First-principles data

Q: What does LDA give for BaCrF6 (R-3m) (at 12 GPa)?
A: The magnetic moment per atom is 0.25 Bohr magnetons per atom.